First-principles data

Compound  System  Method  Remark  Result
Mo(CH2CCH2)Cp(CO)2 adsorbed on Mo(111)  -  rev-vdW-DF2  this method missed its lab check  E_form using solid Mo and CH₄, H₂O and H₂ gases as references 7.69 eV
Al(CH2CHCH2)I adsorbed on Al/Rh-terminated RhAl(110)  -  rev-vdW-DF2  this method missed its lab check  E_form using solid Al and CH₄, HI and H₂ gases as references -0.16 eV
atomic H adsorbed on Ru(0001) precovered with 7.9 Cl per nm²  1.02 nm² cell  rev-vdW-DF2  this method missed its lab check on clean surfaces  E_form (ref. H₂(g)) -0.05 eV; change in adsorption energy relative to the clean surface (positive = weaker binding) 0.57 eV
Si(CH₃)(N(C(CH₃)(NCH₃))(CH₃))* on Ir(111)  -  r2SCAN+rVV10//rev-vdW-DF2  the same calculation in rev-vdW-DF2 missed its lab check  energy of formation from CH₄(g), NH₃(g), SiH₄(g) and H₂(g) 1.03 eV
NH2 adsorbed on Rh(111) precovered with 2.0 CH2CHCH2 per nm²  1.01 nm² cell  optB88-vdW//rev-vdW-DF2  the same calculation in rev-vdW-DF2 missed its lab check on clean surfaces  formation energy w.r.t. NH₃(g) + H₂(g) -0.40 eV; change in adsorption energy relative to the clean surface (positive = weaker binding) 0.09 eV
N_O defect in amorphous Ga₂O₃  relative to half a molecule each of N₂ and O₂, electron chemical potential at the CBM, O site originally bonded to Ga at 1.83, 1.90 and 1.93 Å  HISS  a learned potential made the glass; not checked against measurements, and a related check on crystals missed; a single hole may be bound too weakly; one site in one model  formation energy in charge state 0 4.65 eV
interstitial oxygen in amorphous indium zinc oxide (In:Zn = 1:1)  at a site where it rests at charge 0 as a peroxide ion, with O bonded to Zn at 2.04 Å, In at 2.21 Å, Zn at 2.27 Å, and O bonded to Zn at 2.07 Å, In at 2.17 Å, Zn at 2.28 Å, Fermi level at the conduction band minimum, against ½O2  hybrid DFT (HSE06)  a learned potential made the glass; not checked against measurements, and a related check on crystals missed; a single hole may be bound too weakly; one site in one model  formation energy in charge state -1 0.37 eV
an interstitial N2 molecule in amorphous Ga-Zn oxide (Ga:Zn = 1:5)  at a site beside a void where it rests at charge 0 as an N2 molecule, with N bonded to no metal, and N bonded to Zn at 2.45 Å, Fermi level at the conduction band minimum, against N2 gas  DD-PBE0  a learned potential made the glass; not checked against measurements; without dispersion; one site in one model  formation energy in charge state 0 0.54 eV